First-principles data

DFT (r2SCAN) run on AuBi₂Sb(10-10) surface in R-3m, 7.4-Å-thick slab finished: WF = 4.24 eV
SOGGA run on ordered Ba₀.₅Ca₀.₅F(10-10) surface in R-3m, 6.3-Å-thick slab finished: WF = 2.34 eV
DFT (PBEsol) run on Mg₃RhCu₂In₃, (10-10)-oriented film, roughly 13 angstroms thick, using the ordered phase's crystallographic axes, outermost indium atoms replaced by gallium finished: WF = 3.93 eV
vdW-DF-cx run on Mg₃WN₃(0 0 1) surface in Cmcm, 6.6-Å-thick slab finished: WF = 3.09 eV
hybrid DFT (HSE06) run on Ca₄PtAu, (001)-oriented film, roughly 11 angstroms thick, using the ordered phase's crystallographic axes, outermost calcium atoms replaced by europium finished: WF = 2.77 eV
AM05 run on Mg₄ZrAg₅(1 0 1) surface in P4/mmm, 12.4-Å-thick slab finished: WF = 3.32 eV
DFT (PBEsol) run on Au2Ag7 in P-62m, (10-10) surface, 20.6 Å film finished: WF = 4.69 eV
r2SCAN+rVV10 run on FePd3Cu in Cmcm, (010) surface, 8.9 Å film finished: WF = 4.86 eV
SG4 run on Ru(11-20) surface in R-3m, 4.0-Å-thick slab finished: WF = 4.31 eV; vs experiment: Ru (P63/mmc): work function = 4.8 eV (polycrystal, preferred literature value)
hybrid DFT (HSE06) run on RuCoCu2Al6 in P3m1, (11-20) surface, 8.2 Å film finished: WF = 4.56 eV
DFT (r2SCAN) run on TaMoN2 in P-6m2, (11-20) surface, 7.2 Å film finished: WF = 3.83 eV
DFT (PBEsol) run on V₇Cr(1 0 0) surface in I4/mmm, 6.2-Å-thick slab finished: WF = 4.92 eV
hybrid DFT (HSE06) run on Ca2CuO2Cl2 in I4/mmm, (100) surface, 5.7 Å film (remark: doubtful) finished: WF = 4.86 eV
hybrid DFT (HSE06) run on Co4Ga3Ge in P4/mmm, (110) surface, 6.0 Å film (remark: doubtful) finished: WF = 4.26 eV
hybrid DFT (HSE06) run on ScPt₂In, (110)-oriented film, ~9 Å thick (remark: doubtful) finished: WF = 4.12 eV
r2SCAN+SOC run on Au₂Sb(0001) surface in P6₃/mmc, 8.6-Å-thick slab finished: WF = 4.70 eV
rev-vdW-DF2 run on TaNb2VC2 in P3m1, (11-20) surface, 4.6 Å film (remark: doubtful) finished: WF = 3.62 eV
SG4 run on Y2Pd2Cu3 in C2/m, (100) surface, 4.4 Å film finished: WF = 3.14 eV
r2SCAN+rVV10 run on Co₅Se₈(0 0 1) surface in F-43m, 9.7-Å-thick slab finished: WF = 5.19 eV
hybrid DFT (HSE06) run on MoRuGe in P-6m2, (11-20) surface, 10.5 Å film finished: WF = 4.57 eV
DFT (PBEsol) run on HfAu₄Ga, (100)-oriented film, film thickness ca. 7 Å, Miller indices {110} in the underlying tetragonal lattice, Ni substitution at the outermost Au positions finished: WF = 4.31 eV
DFT-LDA run on Ba₂PtPd(0 1 0) surface in P2₁/m, 9.2-Å-thick slab finished: WF = 3.04 eV
DFT (PBEsol) run on Cu3Au-type TiIr₃(1 1 1) surface, 4.4-Å-thick slab finished: WF = 4.86 eV
DFT (PBEsol) run on RuPtP(1 1 0) surface in F-43m, 15.7-Å-thick slab finished: WF = 4.96 eV